low-density non-crystalline InGaZnO4 (mass density 4.75 g/cm³), O atom (bonded to 1 In, 1 Ga and 2 Zn; 3.05 Å from the defect) at an O vacancy (charge 0; the missing O was bonded to 1 In and 2 Ga; nearest metals In at 1.6 Å, Ga at 1.6 Å, Ga at 2.5 Å, Ga at 3.3 Å and Ga at 3.6 Å) by r2SCAN meta-GGA (remark: such values missed their lab check; a learned potential made the glass; includes a lasting rearrangement of the glass) → C_Q (e²qQ/h) of ¹⁷O 2.64 MHz, asymmetry parameter of the nuclear quadrupole interaction 0.70